Computed values

Al4RhRu2 in #166 by N12 (remark: doubtful: the cell isn't fully relaxed) → average volume per atom 14 Å3/atom
GeSe2 (germanium diselenide) in #122, under biaxial strain of -0.5% in the (110) plane by DFT (r2SCAN) → elastic strain energy 0.170 meV/atom, mean in-plane stress (negative in compression) -0.194 GPa
TiZr2HfO8 in #21, under biaxial strain of -3% in the (010) plane by GW (G0W0 from r2SCAN) → calculated smallest valence-to-conduction band gap at the same k-point 5.436 eV
Bi4Sc2Ba3 in #12, ε_biax = +1.5% in the (100) plane, all other strains zero by evGW0@r2SCAN (remark: doubtful: the step to a band edge, which was taken from another method's bands, may not hold here) → calculated smallest valence-to-conduction band gap at the same k-point 1.191 eV
Hg2ZnPb3Te6 in #65 by MACE-MPA-0 (machine-learned potential) (remark: without LO-TO splitting) → highest-frequency Γ mode without LO–TO splitting 176 1/cm
Zn3MgCa3 in #44 by PET-OMAD-S (machine-learned potential) → min. optical phonon freq. at Γ (imag. as negative) 61.38 1/cm
CoHfYGe2 in #119 by DFT (LDA) → net magnetic moment μ 0.0 μ_B/atom
Ru2Ge3 in R-3c, +1% biaxial strain in the (10-10) plane by M11 → calculated smallest valence-to-conduction band gap at the same k-point 5.426 eV [measured: unstrained Ru2Ge3 (tetragonal (high-temperature), P-4c2): band gap = 0.34 eV (high-temperature phase, from resistivity, resistivity vs temperature)]
V4C2SnGe in P-6m2 by DFT (LDA) (remark: doubtful: it includes the strain energy of another functional's geometry) → enthalpy of formation -0.5 eV per atom
SnZnCu2Se2Te2 in #5 by DFT (r2SCAN) → shortest Se–neighbor distance in the first coordination shell 2.419 angstrom, longest center-to-vertex distance in the Se coordination polyhedron 2.611 angstrom
beta-oxygen (O), P = 0.5 GPa by HSE06+D3 (remark: doubtful: the pseudopotential, basis or grid may have caused an error) → average volume per atom 17 Å3/atom
Au5AgP in P4/mmm by DFT (LDA) → average volume per atom 17 Å3/atom